Simulation summary

Formula	Symmetry	Case	Functional	Remark	Result
BaPdF6	Fm-3m	-	SevenNet-l3i5 (machine-learned potential)	without LO-TO splitting	highest optical phonon frequency at Γ 632 1/cm
CsKTe	F-43m	-	DFT (LDA)	-	calculated VBM–CBM gap 1.7 eV
F4 O4 P3 Sb1	P1, triclinic	-	rVV10	doubtful	mh* (harmonic average over directions) 2.662 m0
Al3 In4 P6 Sb1	Cm, monoclinic	sheared by +3% between the [001] and [010] axes	PET-OMAD-S (machine-learned potential)	-	minimum optical phonon frequency ω_min at the Γ point (imaginary modes negative) 48.60 1/cm